Calculated properties

Q: What does r2SCAN-D4//ωB97X-D3(BJ) give for gaseous NiHCl (name: chlorohydridonickel) (remark: the singlet is spin-contaminated, so the true gap may differ much)?
A: The singlet–triplet electronic energy gap (ES − ET) is 0.47 eV.

Task: estimate the r2SCAN-D4//ωB97X-D3(BJ) result for gaseous IrHCl2 (name: dichlorohydridoiridium) (remark: the singlet is spin-contaminated, so the true gap is probably about twice this).
Answer: singlet–triplet electronic energy gap (ES − ET) 0.22 eV

Task: estimate the r2SCAN-D4//ωB97X-D3(BJ) result for gaseous TiCl⁺ (triplet, cation of: titanium monochloride) (remark: the singlet is spin-contaminated, so the true gap is probably about twice this).
Answer: singlet–triplet electronic energy gap (ES − ET) 0.43 eV

Task: estimate the r2SCAN-D4//ωB97X-D3(BJ) result for gaseous SBr⁺ (triplet, cation of: sulfur monobromide) (remark: the singlet is spin-contaminated, so the true gap is probably about twice this).
Answer: singlet–triplet electronic energy gap (ES − ET) 0.30 eV

Q: What does B2GP-PLYP-D3(BJ)//ωB97X-D3(BJ) give for gaseous Ti(SH)⁺ (triplet, cation of: (sulfanyl)titanium) (remark: the singlet is spin-contaminated, so the true gap is probably about twice this)?
A: The singlet–triplet electronic energy gap (ES − ET) is 0.49 eV.

Q: What does B2GP-PLYP-D3(BJ)//ωB97X-D3(BJ) give for gaseous IrI (name: iridium monoiodide) (remark: the singlet is spin-contaminated, so the true gap is probably about twice this)?
A: The singlet–triplet electronic energy gap (ES − ET) is 0.37 eV.

Q: What does ωB97M-V//ωB97X-D3(BJ) give for gaseous ReMe3 (name: trimethylrhenium) (remark: the singlet is spin-contaminated, so the true gap is probably about twice this)?
A: The singlet–triplet electronic energy gap (ES − ET) is 0.37 eV.

Q: What does ωB97M-V//ωB97X-D3(BJ) give for gaseous MoCl4I⁻ (triplet, anion of: tetrachloroiodomolybdenum) (remark: the singlet is spin-contaminated, so the true gap is probably about twice this)?
A: The singlet–triplet electronic energy gap (ES − ET) is 0.36 eV.

Q: What does ωB97M-V//ωB97X-D3(BJ) give for gaseous SiMe⁻ (triplet, anion of: methylsilicon) (remark: the singlet is spin-contaminated, so the true gap is probably about twice this)?
A: The singlet–triplet electronic energy gap (ES − ET) is 0.26 eV.

Task: estimate the PBE0-D3(BJ)//ωB97X-D3(BJ) result for gaseous Zn(NMe2)⁺ (triplet, cation of: (dimethylamido)zinc) (remark: the singlet is spin-contaminated, so the true gap is probably about twice this).
Answer: singlet–triplet electronic energy gap (ES − ET) 0.12 eV

Task: estimate the r2SCAN-D4//ωB97X-D3(BJ) result for gaseous WF2Cl⁻ (triplet, anion of: chlorodifluorotungsten) (remark: the singlet is spin-contaminated, so the true gap is probably about twice this).
Answer: singlet–triplet electronic energy gap (ES − ET) 0.23 eV

Task: estimate the PBE0-D3(BJ)//ωB97X-D3(BJ) result for gaseous PtBr4 (name: platinum tetrabromide) (remark: the singlet is spin-contaminated, so the true gap is probably about twice this; a ground state's spin is unsure).
Answer: singlet–triplet electronic energy gap (ES − ET) 0.12 eV

Task: estimate the ωB97M-V//ωB97X-D3(BJ) result for gaseous SbO⁻ (triplet, anion of: antimony monoxide) (remark: the singlet is spin-contaminated, so the true gap is probably about twice this).
Answer: singlet–triplet electronic energy gap (ES − ET) 0.21 eV

Q: What does PBE0-D3(BJ)//ωB97X-D3(BJ) give for gaseous TiCl3(NH3)⁻ (triplet, anion of: amminetrichlorotitanium) (remark: the singlet is spin-contaminated, so the true gap is probably about twice this)?
A: The singlet–triplet electronic energy gap (ES − ET) is 0.42 eV.

Q: What does PBE0-D3(BJ)//ωB97X-D3(BJ) give for gaseous RhF(OH)⁻ (triplet, anion of: fluoro(hydroxo)rhodium) (remark: the singlet is spin-contaminated, so the true gap is probably about twice this)?
A: The singlet–triplet electronic energy gap (ES − ET) is 0.38 eV.

Task: estimate the r2SCAN-D4//ωB97X-D3(BJ) result for gaseous Ta(SH)2⁻ (triplet, anion of: bis(sulfanyl)tantalum) (remark: the singlet is spin-contaminated, so the true gap is probably about twice this; a ground state's spin is unsure).
Answer: singlet–triplet electronic energy gap (ES − ET) -0.09 eV

Task: estimate the r2SCAN-D4//ωB97X-D3(BJ) result for gaseous TiMe⁻ (triplet, anion of: methyltitanium) (remark: the singlet is spin-contaminated, so the true gap is probably about twice this).
Answer: singlet–triplet electronic energy gap (ES − ET) 0.50 eV

Task: estimate the PBE0-D3(BJ)//ωB97X-D3(BJ) result for gaseous ReOF (name: fluorooxorhenium) (remark: the singlet is spin-contaminated, so the true gap is probably about twice this).
Answer: singlet–triplet electronic energy gap (ES − ET) 0.38 eV

Q: What does ωB97M-V//ωB97X-D3(BJ) give for gaseous SiH⁻ (triplet, anion of: silylidyne radical) (remark: the singlet is spin-contaminated, so the true gap is probably about twice this)?
A: The singlet–triplet electronic energy gap (ES − ET) is 0.27 eV.

Task: estimate the ωB97M-V//ωB97X-D3(BJ) result for gaseous CuBr2⁺ (triplet, cation of: copper dibromide) (remark: the singlet is spin-contaminated, so the true gap is probably about twice this; a ground state's spin is unsure).
Answer: singlet–triplet electronic energy gap (ES − ET) 0.03 eV

Q: What does ωB97M-V//ωB97X-D3(BJ) give for gaseous VCl2⁺ (triplet, cation of: vanadium dichloride) (remark: the singlet is spin-contaminated, so the true gap is probably about twice this)?
A: The singlet–triplet electronic energy gap (ES − ET) is 0.44 eV.

Task: estimate the ωB97M-V//ωB97X-D3(BJ) result for gaseous Ru(OAc)⁺ (triplet, cation of: (acetato)ruthenium) (remark: the singlet is spin-contaminated, so the true gap is probably about twice this).
Answer: singlet–triplet electronic energy gap (ES − ET) 0.35 eV

Q: What does r2SCAN-D4//ωB97X-D3(BJ) give for gaseous WH5⁻ (triplet, anion of: tungsten pentahydride) (remark: the singlet is spin-contaminated, so the true gap is probably about twice this)?
A: The singlet–triplet electronic energy gap (ES − ET) is 0.20 eV.

Task: estimate the ωB97M-V//ωB97X-D3(BJ) result for gaseous Ni(OAc)⁻ (triplet, anion of: (acetato)nickel) (remark: the singlet is spin-contaminated, so the true gap is probably about twice this; a ground state's spin is unsure).
Answer: singlet–triplet electronic energy gap (ES − ET) 0.07 eV